DFT results

Ca$_{3}$InO (Pm$\bar{3}$m), Na$_{\mathrm{Ca}}$ center, Na doping level: 8.33% / hybrid DFT (HSE06) / density of states within about 0.4 eV of the Fermi energy: 0.356 states/eV per atom
Ti$_{6}$C$_{3}$N$_{2}$(110) surface (C2/m), film 13.0 angstroms in thickness / DFT-PBEsol / surface energy: 3.0 J m-2
MoAs (molybdenum monoarsenide) (P$\bar{6}$m2) / SevenNet-l3i5 (machine-learned potential) / average volume per atom: 16 A^3/atom
MgZr$_{2}$In (P4/mmm), Sn$_{\mathrm{In}}$ center, site fraction 1/8 / MACE-MPA-0 (machine-learned potential) / substitution energy: -0.4 eV
VO$_{2}$ (vanadium dioxide) (I4$_{1}$/amd) / DFT (r2SCAN) / total magnetic moment per atom: 0.3 Bohr magnetons per atom
SrScPO (Pmc21), N substituting for O, 1 in 8 / hybrid DFT (HSE06) / computed widest gap in the density of states around E$_{F}$: 2.206 eV / computed energy of the lowest unoccupied state relative to the highest occupied state: 0.000 eV
MgLu$_{2}$TiO$_{6}$ (P2$_{1}$/c) / DFT-PBEsol (remark: without LO-TO splitting) / highest phonon wavenumber at q = 0 (without LO–TO splitting): 687 cm^-1
Ir$_{2}$Ga (P2/m), Rh$_{\mathrm{Ir}}$ center (next to 6 Ga and 7 Ir), site fraction 1/16 / MACE-MPA-0 (machine-learned potential) / substitution energy: -0.4 eV
SrSc$_{4}$Zn$_{5}$(110) surface (P4/mmm), film 9.6 angstroms in thickness / r2SCAN+SOC (remark: doubtful: it includes the strain energy of another functional's geometry) / surface energy: 1.1 J m-2
Fe$_{2}$PtNi$_{4}$ (Cm) / DFT-PBEsol / total magnetic moment per atom: 1.2 Bohr magnetons per atom
zircon-type scandium arsenate(110) surface (I4$_{1}$/amd), film 9.5 angstroms in thickness / SCAN (remark: doubtful: it includes the strain energy of another functional's geometry) / surface energy: 1.0 J m-2
MgCdZnSe$_{3}$(010) surface (Imm2), film 4.2 angstroms in thickness / DFT-PBEsol / electron affinity χ: 3.7 eV